Computed values

PBEsol ΔSCF on HSE06 geometries predicts that a Hf atom (bonded to 5 O at 1.94 to 2.12 Å; 2.4 Å from the defect's centre; 1.2 Å into the amorphous HfO2 from the interface) at an O vacancy (charge +2; 1.8 Å into the amorphous HfO2 from the interface) in a stack of a-HfO<sub>2</sub>-coated a-InGaZnO<sub>4</sub> (remark: atoms' shifts narrowly missed their lab check; one small model of the interface; the frozen core made Hf's shifts 21% too large in test molecules) has a Hf 4f XPS peak shift toward higher binding energy from the average position inside the amorphous HfO<sub>2</sub> before the defect is introduced of 0.52 eV, a Hf 4f initial-state shift with respect to the average binding energy in the interior of the amorphous HfO<sub>2</sub> without the defect of 0.45 eV and a core-hole screening part of the hafnium 4f XPS peak shift from the mean position inside the defect-free amorphous HfO<sub>2</sub> layer of 0.07 eV.
r2SCAN ΔSCF on HSE06 geometries predicts that a Hf atom (bonded to 5 O at 1.96 to 2.18 Å; 0.7 Å into the amorphous SiO2 from the SiO2/HfO2 interface nearest the channel's upper face) in a stack of HfO<sub>2</sub>/SiO<sub>2</sub>/Si(001) (remark: atoms' shifts narrowly missed their lab check; one small model of the interface; a final state kept from drawing electrons into an empty level; the frozen core made Hf's shifts 21% too large in test molecules; includes this model's interface dipole) has a ΔBE(Hf 4f) vs. the amorphous HfO<sub>2</sub> interior mean of 0.65 eV.
r2SCAN ΔSCF on HSE06 geometries gives a Hf atom (bonded to 6 O at 1.97 to 2.19 Å; 2.7 Å from the defect's centre; 1.7 Å into the monoclinic HfO2 from the interface) at interstitial H (charge +1; 0.2 Å into the monoclinic HfO2 from the interface) in a stack of interface model of monoclinic HfO<sub>2</sub>(001) on a-SiO<sub>2</sub> (remark: atoms' shifts narrowly missed their lab check; one small model of the interface; the frozen core made Hf's shifts 21% too large in test molecules) a Hf 4f XPS chemical shift from the mean line inside the monoclinic HfO<sub>2</sub> layer of the defect-free stack of 0.45 eV.
r2SCAN ΔSCF on HSE06 geometries gives a Hf atom (bonded to 7 O at 2.05 to 2.60 Å and 1 Cl at 2.52 Å; bonded to the added Cl; 0.8 Å into the orthorhombic Hf0.5Zr0.5O2 from the interface) at an O vacancy with added Cl (charge -1; 0.6 Å into the orthorhombic Hf0.5Zr0.5O2 from the interface) in a stack of orthorhombic-phase (100) Hf<sub>0.5</sub>Zr<sub>0.5</sub>O<sub>2</sub> on top of a-SiO<sub>2</sub> (remark: atoms' shifts narrowly missed their lab check; one small model of the interface; the alloy is an ordered stand-in; the frozen core made Hf's shifts 21% too large in test molecules) a ΔE<sub>B</sub>(Hf 4f) relative to the same atom in the defect-free system of -0.39 eV.
r2SCAN ΔSCF on HSE06 geometries gives a Hf atom (bonded to 6 O at 1.98 to 2.22 Å; 2.0 Å from the defect's centre; at the interface) at an O vacancy with added 2 H (charge +4; 1.0 Å into the amorphous HfO2 from the interface) in a stack of a-HfO<sub>2</sub>-coated a-InGa<sub>3</sub>Zn<sub>2</sub>O<sub>8</sub> (remark: atoms' shifts narrowly missed their lab check; one small model of the interface; includes a wider rearrangement of the stack; the passivant doesn't stay bonded at the defect; the frozen core made Hf's shifts 21% too large in test molecules) a Hf 4f XPS peak shift toward higher binding energy from the average position inside the amorphous HfO<sub>2</sub> before the defect is introduced of 0.52 eV.
HSE06 ΔSCF on r2SCAN geometries gives the hafnium-zirconium pair (Hf<sub>Al</sub>–Zr<sub>Al</sub>) in α-Al<sub>2</sub>O<sub>3</sub> (R-3c) (charge 0, atom: Hf with 6 O at 2.06 to 2.15 Å and 1 Zr at 2.60 Å, part of the defect) (remark: such values missed their lab check, which had only other elements; the frozen core may make Hf's shifts 10 to 20% too large; less sure, as charge may have moved towards the hole) a Hf 4f core-level binding energy shift relative to substitutional Hf on the Al site in charge state +1 of -2.93 eV.
PBEsol ΔSCF on r2SCAN geometries gives the hafnium-hydrogen pair (Hf<sub>La</sub>–H<sub>i</sub>) in hexagonal La<sub>2</sub>O<sub>3</sub> (charge +2, on the O site with 4 La at 2.37 to 2.45 Å, atom: Hf with 5 O at 2.01 to 2.12 Å and 1 H at 2.51 Å, part of the defect) (remark: such values missed their lab check, which had only other elements; the frozen core may make Hf's shifts 10 to 20% too large) a Hf 4f core-level binding energy shift relative to substitutional Hf on the La site in charge state +1 of 0.01 eV.
r2SCAN ΔSCF predicts that the hafnium-nitrogen pair (Hf<sub>Al</sub>–N<sub>O</sub>) in rhombohedral LaAlO<sub>3</sub> (R-3c) (charge +2, atom: Hf with 5 O at 2.01 to 2.03 Å and 1 N at 2.13 Å, part of the defect) (remark: such values missed their lab check, which had only other elements; the frozen core may make Hf's shifts 10 to 20% too large) has a Hf 4f core-level binding energy shift relative to substitutional Hf on the Al site in charge state +1 of 0.22 eV, an initial-state Hf 4f binding-energy shift with respect to the Hf_Al defect with charge +1 of 0.34 eV and a core-hole screening contribution to the Hf 4f binding-energy shift with respect to substitutional Hf_Al with charge +1 of -0.12 eV.
r2SCAN ΔSCF on HSE06+D3(BJ) geometries predicts that a Hf atom (bonded to 7 O at 2.05 to 2.50 Å and 1 Cl at 2.38 Å; bonded to the added Cl; 2.8 Å into the amorphous HfO2 from the interface) at an O dangling bond (backed by one Hf) with Cl in place of the O (charge 0; 1.2 Å into the amorphous HfO2 from the interface) in a stack of non-crystalline HfO<sub>2</sub> on top of a single WSe<sub>2</sub> monolayer (remark: atoms' shifts narrowly missed their lab check; one small model of the interface; the frozen core made Hf's shifts 21% too large in test molecules) has a Hf 4f XPS peak shift toward higher binding energy from the average position inside the amorphous HfO<sub>2</sub> before the defect is introduced of 0.04 eV.
PBEsol ΔSCF on r2SCAN geometries predicts that Hf on Ge's site next to P on Ge's site in α-quartz GeO2 (P3121) (charge +1, atom: Hf with 4 O at 1.92 to 2.01 Å, part of the defect) (remark: such values missed their lab check, which had only other elements; the frozen core may make Hf's shifts 10 to 20% too large) has a Hf 4f core-level binding energy shift relative to substitutional Hf on the Ge site in charge state 0 of 0.98 eV.
HSE06 ΔSCF on r2SCAN geometries predicts that Sr on Hf's site next to a vacancy of O in HfZrO4 (Pc) (polar orthorhombic phase, Hf and Zr in alternate (001) planes, charge -2, on the O site with 2 Hf at 2.04 to 2.13 Å and 1 Zr at 2.17 Å, atom: Hf with 6 O at 2.03 to 2.24 Å, 2.2 Å from the defect) (remark: such values missed their lab check, which had only other elements; the frozen core may make Hf's shifts 10 to 20% too large) has a Hf 4f core-level shift relative to the perfect crystal of -1.03 eV.